DFT results

formula, case, method, remark, result
one Li atom on free-standing monolayer 1H-MoSe2 with a vacancy of one Mo and all its six Se neighbours, at its deepest site, r²SCAN+rVV10, -, absolute out-of-plane displacement from the sheet mid-plane 0.85 angstrom; Bader charge of Li 0.89 e; Hirshfeld magnetic moment of Li 0.06 Bohr magnetons; M_tot 5 Bohr magnetons; minimum Li–Mo separation 3.30 angstrom
Al atom adsorbed on divacancy-defective free-standing graphene, at the global energy minimum, r²SCAN+rVV10, -, absolute out-of-plane displacement from the sheet mid-plane 0.01 angstrom; Bader charge of Al 2.37 e; minimum Al–C separation 1.95 angstrom
Mg adatom on free-standing graphene with a hexavacancy (one six-membered ring missing) whose 6 rim atoms are replaced by O, in its adsorbed configuration, r²SCAN+rVV10, this method missed its lab check, absolute out-of-plane displacement from the sheet mid-plane 2.50 angstrom
single Na atom on freestanding pristine monolayer TiS₂ in the 1T phase, at the highest point of the minimum-energy path through the sheet, r²SCAN+rVV10, -, absolute out-of-plane displacement from the sheet mid-plane 0.00 angstrom; Bader charge of Na 0.79 e; Hirshfeld magnetic moment of Na 0.00 Bohr magnetons; M_tot 1 Bohr magnetons; minimum Na–Ti separation 2.50 angstrom; minimum Na–S separation 2.56 angstrom
one Mo atom on free-standing graphene with a 21.8° tilt boundary of pentagons and heptagons, where it lands, r²SCAN+rVV10, this method missed its lab check, absolute out-of-plane displacement from the sheet mid-plane 2.25 angstrom
one Cd atom on free-standing pristine monolayer 1H-TaS2, at the transition state for passing through, rev-vdW-DF2, -, absolute out-of-plane displacement from the sheet mid-plane 0.66 angstrom; Bader charge of Cd 0.62 e; Hirshfeld magnetic moment of Cd 0.00 Bohr magnetons; M_tot 0 Bohr magnetons; minimum Cd–S separation 2.37 angstrom; minimum Cd–Ta separation 2.86 angstrom
one Bi atom on free-standing pristine monolayer 1T-PtS2, at the transition state for passing through, r²SCAN+rVV10, -, absolute out-of-plane displacement from the sheet mid-plane 0.99 angstrom; Bader charge of Bi 1.27 e; Hirshfeld magnetic moment of Bi 0.00 Bohr magnetons; M_tot 1 Bohr magnetons; minimum Bi–S separation 2.60 angstrom; minimum Bi–Pt separation 2.71 angstrom
single rhodium atom on free-standing graphene with a divacancy whose 4 rim carbons each carry one H, at the global energy minimum, r²SCAN+rVV10, -, absolute out-of-plane displacement from the sheet mid-plane 0.54 angstrom; Bader charge of Rh 0.43 e; Hirshfeld magnetic moment of Rh 0.00 Bohr magnetons; M_tot 0 Bohr magnetons; minimum Rh–H separation 1.76 angstrom; minimum Rh–C separation 2.08 angstrom
one lead atom on free-standing graphene with a double vacancy whose 4 edge atoms are replaced by nitrogen, in its adsorbed configuration, r²SCAN+rVV10, this method missed its lab check, absolute out-of-plane displacement from the sheet mid-plane 1.42 angstrom
Au atom adsorbed on divacancy-defective free-standing graphene, at the highest point of the minimum-energy path through the sheet, r²SCAN+rVV10, -, absolute out-of-plane displacement from the sheet mid-plane 0.09 angstrom; Bader charge of Au 0.59 e; minimum Au–C separation 1.98 angstrom; deformation energy of the sheet 3.34 eV
"individual Mn atom on a substrate-free, vacancy-free h-BN single layer", at the highest point of the minimum-energy path through the sheet, r²SCAN+rVV10, -, absolute out-of-plane displacement from the sheet mid-plane 0.31 angstrom; Bader charge of Mn 1.23 e; Hirshfeld magnetic moment of Mn 2.83 Bohr magnetons; M_tot 3 Bohr magnetons; minimum Mn–N separation 1.78 angstrom; minimum Mn–B separation 2.09 angstrom
isolated Cs atom on free-standing monolayer 1H-MoS₂ containing a tilt grain boundary of misorientation angle 21.8° made of 5- and 7-membered rings with Mo-Mo homoelemental bonds, in its adsorbed configuration, r²SCAN+rVV10, this method missed its lab check, absolute out-of-plane displacement from the sheet mid-plane 3.96 angstrom
"one Ru atom on free-standing monolayer h-BN with a V_B + 3 O complex (single B vacancy, 3 rim atoms replaced by O)", at the highest point of the minimum-energy path through the sheet, r²SCAN+rVV10, -, absolute out-of-plane displacement from the sheet mid-plane 0.66 angstrom; Bader charge of Ru 0.38 e; Hirshfeld magnetic moment of Ru 0.03 Bohr magnetons; M_tot 0 Bohr magnetons; minimum Ru–O separation 2.03 angstrom; minimum Ru–B separation 2.03 angstrom
one Ru atom on free-standing graphene with a six-atom hole (one ring) whose 6 rim atoms are replaced by N, at its deepest site, r²SCAN+rVV10, -, absolute out-of-plane displacement from the sheet mid-plane 0.00 angstrom; Bader charge of Ru 0.91 e; minimum Ru–N separation 2.00 angstrom
one Sb atom on free-standing monolayer h-BN with a single B vacancy, at the transition state for passing through, r²SCAN+rVV10, the top is a crossing of two electronic states, absolute out-of-plane displacement from the sheet mid-plane 0.43 angstrom; Bader charge of Sb 1.47 e; Hirshfeld magnetic moment of Sb 0.21 Bohr magnetons; M_tot 0 Bohr magnetons; minimum Sb–N separation 1.98 angstrom; deformation energy of the sheet 1.98 eV
"single Co atom on defective monolayer h-BN (free-standing, 4-atom vacancy: one N and its three first neighbours)", in its adsorbed configuration, r²SCAN+rVV10, this method missed its lab check, absolute out-of-plane displacement from the sheet mid-plane 0.03 angstrom
single Sn atom on freestanding pristine monolayer PtS₂ in the 1T phase, at the highest point of the minimum-energy path through the sheet, r²SCAN+rVV10, -, absolute out-of-plane displacement from the sheet mid-plane 0.78 angstrom; Bader charge of Sn 1.34 e; Hirshfeld magnetic moment of Sn 0.00 Bohr magnetons; M_tot 0 Bohr magnetons; minimum Sn–S separation 2.32 angstrom; minimum Sn–Pt separation 2.50 angstrom
"single Sr atom on defective monolayer h-BN (free-standing, 4-atom vacancy: one N and its three first neighbours)", at the highest point of the minimum-energy path through the sheet, r²SCAN+rVV10, -, absolute out-of-plane displacement from the sheet mid-plane 0.53 angstrom; Bader charge of Sr 1.65 e; Hirshfeld magnetic moment of Sr 0.00 Bohr magnetons; M_tot 0 Bohr magnetons; minimum Sr–N separation 2.57 angstrom; minimum Sr–B separation 2.88 angstrom
one Ru atom on free-standing monolayer 1H-MoSe2 with two neighbouring empty Se columns, at the transition state for passing through, r²SCAN+rVV10, -, absolute out-of-plane displacement from the sheet mid-plane 0.06 angstrom; Bader charge of Ru -0.33 e; Hirshfeld magnetic moment of Ru 0.32 Bohr magnetons; M_tot 0 Bohr magnetons; minimum Ru–Mo separation 2.32 angstrom; minimum Ru–Se separation 2.65 angstrom
one copper atom on an unsupported 1H-MoSe₂ monolayer with two neighbouring columns of selenium removed, at the highest point of the minimum-energy path through the sheet, r²SCAN+rVV10, -, absolute out-of-plane displacement from the sheet mid-plane 0.01 angstrom; Bader charge of Cu 0.00 e; Hirshfeld magnetic moment of Cu 0.05 Bohr magnetons; M_tot 1 Bohr magnetons; minimum Cu–Mo separation 2.34 angstrom; minimum Cu–Se separation 2.53 angstrom
one Y atom on free-standing pristine monolayer InSe, where it lands, r²SCAN+rVV10, this method missed its lab check, absolute out-of-plane displacement from the sheet mid-plane 3.89 angstrom
single Hf atom on freestanding 1T-PtS₂ monolayer with two S vacancies at nearest sites on opposite faces, at the highest point of the minimum-energy path through the sheet, r²SCAN+rVV10, -, absolute out-of-plane displacement from the sheet mid-plane 0.66 angstrom; Bader charge of Hf 2.04 e; Hirshfeld magnetic moment of Hf 0.00 Bohr magnetons; M_tot 0 Bohr magnetons; minimum Hf–S separation 2.38 angstrom; minimum Hf–Pt separation 2.46 angstrom
"one W atom on free-standing monolayer h-BN with a V_B + 3 O complex (single B vacancy, 3 rim atoms replaced by O)", at the highest point of the minimum-energy path through the sheet, r²SCAN+rVV10, the top is a crossing of two electronic states, absolute out-of-plane displacement from the sheet mid-plane 0.15 angstrom; Bader charge of W 1.32 e; Hirshfeld magnetic moment of W 1.83 Bohr magnetons; M_tot 2 Bohr magnetons; minimum W–O separation 1.99 angstrom; minimum W–B separation 2.04 angstrom
one Mn atom on a free-standing 1H-NbS₂ monolayer with a top-bottom S vacancy pair at the closest possible separation, in its adsorbed configuration, rev-vdW-DF2, the same calculation in r2SCAN+rVV10 missed its lab check, absolute out-of-plane displacement from the sheet mid-plane 2.05 angstrom